Computed values

Calculations on trigonal CaGeIrO6 in No. 163 (T/K = 300) with DFT (r2SCAN) yield a median speed of the phonons responsible for heat conduction along the easiest heat-flow direction of 2.6 km s⁻¹ and a median τ_ph (heat carriers, highest-κ direction) of 14 ps.

Calculations on trigonal PtCs2C2 in No. 164 (T/K = 600) with DFT (r2SCAN) yield a median speed of the phonons responsible for heat conduction along the hardest heat-flow direction of 1.0 km s⁻¹ and a median τ_ph (heat carriers, lowest-κ direction) of 2.8 ps.

With r2SCAN+rVV10, we obtain for tetragonal CaSr2BaSb2O in No. 107 (T/K = 300) a median speed of the phonons responsible for heat conduction along the easiest heat-flow direction of 1.7 km s⁻¹ and a median τ_ph (heat carriers, highest-κ direction) of 8.9 ps.

Calculations on matlockite-type TbOCl (T/K = 600) with DFT (r2SCAN) yield a median speed of the phonons responsible for heat conduction along the hardest heat-flow direction of 1.2 km s⁻¹ and a median τ_ph (heat carriers, lowest-κ direction) of 2.5 ps.

With r2SCAN+rVV10, we obtain for hexagonal Ge2Sb2Te5 in P-3m1 (at 300 K) a median speed of the phonons responsible for heat conduction along the easiest heat-flow direction of 0.98 km s⁻¹ and a median τ_ph (heat carriers, highest-κ direction) of 6.9 ps.

Calculations on tetragonal FeSr2O3Cl in No. 129 (T/K = 600) with r2SCAN+U yield a median speed of the phonons responsible for heat conduction along the easiest heat-flow direction of 2.4 km s⁻¹ and a median τ_ph (heat carriers, highest-κ direction) of 2.7 ps.

With r2SCAN+rVV10, we obtain for Cs2AgVS4 in Fddd (at 300 K) a median speed of the phonons responsible for heat conduction along the hardest heat-flow direction of 0.97 km s⁻¹ and a median τ_ph (heat carriers, lowest-κ direction) of 9.2 ps.

With DFT (r2SCAN), we obtain for trigonal Hf2N2Se in No. 164 (T/K = 300) a median speed of the phonons responsible for heat conduction along the easiest heat-flow direction of 1.7 km s⁻¹ and a median τ_ph (heat carriers, highest-κ direction) of 16 ps.

With r2SCAN+rVV10, we obtain for Sb2Te2S in R-3m (at 300 K) a median speed of the phonons responsible for heat conduction along the easiest heat-flow direction of 1.4 km s⁻¹ and a median τ_ph (heat carriers, highest-κ direction) of 9.1 ps.

With r2SCAN+rVV10, we obtain for rhombohedral Mg2P2Se6 in No. 148 (T/K = 300) a median speed of the phonons responsible for heat conduction along the hardest heat-flow direction of 1.5 km s⁻¹ and a median τ_ph (heat carriers, lowest-κ direction) of 46 ps.

Calculations on BaCo2(AsO4)2 in R-3 (at 300 K) with r2SCAN+U yield a median speed of the phonons responsible for heat conduction along the hardest heat-flow direction of 1.5 km s⁻¹ and a median τ_ph (heat carriers, lowest-κ direction) of 9.9 ps.

With r2SCAN+rVV10, we obtain for BaZn2Sb2 in Pnma (at 300 K) a median speed of the phonons responsible for heat conduction along the easiest heat-flow direction of 1.3 km s⁻¹ and a median τ_ph (heat carriers, highest-κ direction) of 6.6 ps.